Simulation summary

compound	space group	system	theory	remark	result	measured
LuSc4N5	I4/m	-	DFT (r2SCAN)	doubtful: the gap is so narrow that the bands may be inverted	hole effective mass m<sub>h</sub>* harmonically averaged over directions 0.348 m₀	-
Sr2ZrSnO6	P4/m	+2% biaxial strain in the (001) plane, other dimensions held	DFT-PBE	-	hole effective mass m<sub>h</sub>* harmonically averaged over directions 1.196 m₀	-
ZrPtS<sub>4</sub>	P2/m, monoclinic	+0.75% biaxial strain in the (100) plane	DFT (r2SCAN)	-	hole effective mass m<sub>h</sub>* harmonically averaged over directions 0.656 m₀	-
Ir2Cl3Br3	Pm	-	DFT (r2SCAN)	-	hole effective mass m<sub>h</sub>* harmonically averaged over directions 2.255 m₀	-
HfZr<sub>3</sub>O<sub>8</sub>	P-42m, tetragonal	-3% biaxial strain in the (110) plane, other dimensions held	DFT-PBEsol	doubtful	hole effective mass m<sub>h</sub>* harmonically averaged over directions 1.194 m₀	-
Y<sub>4</sub>HfZrO<sub>10</sub>	Amm2, orthorhombic	+2.25% biaxial strain in the (100) plane	DFT-PBE	-	hole effective mass m<sub>h</sub>* harmonically averaged over directions 1.753 m₀; total energy per atom referenced to zero strain 13.19 meV per atom; mean biaxial stress (tension positive) 5.967 GPa	-
CdZnS2	P3m1	-	revPBE	-	hole effective mass m<sub>h</sub>* harmonically averaged over directions 0.543 m₀	-
SiGe2N4	P21/m	+3% biaxial strain in the (010) plane	DFT (LDA)	doubtful	hole effective mass m<sub>h</sub>* harmonically averaged over directions 3.640 m₀	-
cesium bismuth bromide perovskite	-	-	DFT-PBEsol	-	hole effective mass m<sub>h</sub>* harmonically averaged over directions 1.229 m₀	-
Pb3SnTi2O9	Cm	-	DFT (LDA)	-	hole effective mass m<sub>h</sub>* harmonically averaged over directions 0.583 m₀	-
4H-silicon carbide	P6<sub>3</sub>mc, hexagonal	+2% uniaxial strain along [0001]	DFT-PBEsol	-	hole effective mass m<sub>h</sub>* harmonically averaged over directions 0.683 m₀	unstrained SiC (4H, P63mc): hole mass = 1 m_e (density-of-states)
sodium bismuth sulfide	R-3m, rhombohedral	-	DFT (LDA)	doubtful	hole effective mass m<sub>h</sub>* harmonically averaged over directions 1.279 m₀	-
YSc<sub>2</sub>InN<sub>4</sub>	P2/m, monoclinic	+0.5% uniaxial strain along [001]	DFT (r2SCAN)	-	hole effective mass m<sub>h</sub>* harmonically averaged over directions 0.442 m₀; total energy per atom referenced to zero strain 0.291 meV per atom; tension-positive uniaxial stress 1.603 GPa	-
TiSiC<sub>2</sub>	P3m1, trigonal	-	DFT-PBE	-	hole effective mass m<sub>h</sub>* harmonically averaged over directions 1.574 m₀	-
Y<sub>3</sub>In<sub>5</sub>N<sub>8</sub>	Cmm2, orthorhombic	-	DFT (LDA)	doubtful	hole effective mass m<sub>h</sub>* harmonically averaged over directions 0.509 m₀	-
Al<sub>3</sub>B<sub>5</sub>N<sub>8</sub>	Cm, monoclinic	+1% uniaxial strain along [100]	DFT (r2SCAN)	doubtful	hole effective mass m<sub>h</sub>* harmonically averaged over directions 0.699 m₀	-
nickel germanate	Fd-3m, cubic	+1.6% biaxial strain in the (001) plane	DFT-PBE	-	hole effective mass m<sub>h</sub>* harmonically averaged over directions 1.549 m₀; maximum local spin moment 1.602 μ_B	unstrained Ni2GeO4 (cubic, Fd-3m): ordered moment = 2.2 μB (for Ni, 4.2 K)
WMo3S3Te5	Pm	-	DFT-PBE	-	hole effective mass m<sub>h</sub>* harmonically averaged over directions 2.116 m₀	-
InGaAl2N4	Cm	+1% biaxial strain in the (001) plane	DFT-PBE	-	hole effective mass m<sub>h</sub>* harmonically averaged over directions 0.663 m₀; total energy per atom referenced to zero strain 2.292 meV per atom; mean biaxial stress (tension positive) 2.934 GPa	-
SnMgGe<sub>2</sub>N<sub>4</sub>	Cm, monoclinic	-	DFT-PBEsol	-	hole effective mass m<sub>h</sub>* harmonically averaged over directions 0.802 m₀	-
SnSi<sub>5</sub>C<sub>6</sub>	C2, monoclinic	-	DFT (LDA)	-	hole effective mass m<sub>h</sub>* harmonically averaged over directions 0.536 m₀	-
CdInGaO<sub>4</sub>	Imma, orthorhombic	-0.75% biaxial strain in the (100) plane	DFT (LDA)	doubtful	hole effective mass m<sub>h</sub>* harmonically averaged over directions 1.328 m₀	-
perovskite yttrium scandate	-	+1.5% biaxial strain in the (001) plane	DFT-PBE	-	hole effective mass m<sub>h</sub>* harmonically averaged over directions 1.020 m₀; total energy per atom referenced to zero strain 4.734 meV per atom; mean biaxial stress (tension positive) 4.210 GPa	-
α-CsPbI3	Pm-3m	-	MS2	-	hole effective mass m<sub>h</sub>* harmonically averaged over directions 0.124 m₀	-
BiAlO<sub>3</sub>	R3m, rhombohedral	-1.5% biaxial strain in the (0001) plane	PBE+D3(BJ)	-	hole effective mass m<sub>h</sub>* harmonically averaged over directions 1.414 m₀; total energy per atom referenced to zero strain 6.504 meV per atom; mean biaxial stress (tension positive) -5.944 GPa	-
InGa<sub>3</sub>Se<sub>2</sub>S<sub>2</sub>	P3m1, trigonal	+1% biaxial strain in the (0001) plane	PBE+D3(BJ)	-	hole effective mass m<sub>h</sub>* harmonically averaged over directions 0.245 m₀; total energy per atom referenced to zero strain 1.488 meV per atom; mean biaxial stress (tension positive) 1.053 GPa	-
WMoS<sub>2</sub>Se<sub>2</sub>	P-6m2, hexagonal	-	DFT (LDA)	-	hole effective mass m<sub>h</sub>* harmonically averaged over directions 0.760 m₀	-
3R-MoSSe	R3m	-1% uniaxial strain along [11-20]	PBE+D3(BJ)	-	hole effective mass m<sub>h</sub>* harmonically averaged over directions 0.790 m₀; total energy per atom referenced to zero strain 1.212 meV per atom; tension-positive uniaxial stress -2.017 GPa	-
CdZnGa<sub>4</sub>O<sub>8</sub>	F-43m, cubic	-	SCAN	doubtful	hole effective mass m<sub>h</sub>* harmonically averaged over directions 1.952 m₀	-
Rb<sub>12</sub>IClBr<sub>10</sub>	C2/m, monoclinic	-	AM05	doubtful	hole effective mass m<sub>h</sub>* harmonically averaged over directions 1.305 m₀	-
HfZr<sub>3</sub>S<sub>8</sub>	Pmm2, orthorhombic	-	DFT-PBE	-	hole effective mass m<sub>h</sub>* harmonically averaged over directions 0.396 m₀	-
orthorhombic Na2CrO4	Cmcm	-	DFT (r2SCAN)	doubtful	hole effective mass m<sub>h</sub>* harmonically averaged over directions 3.305 m₀	-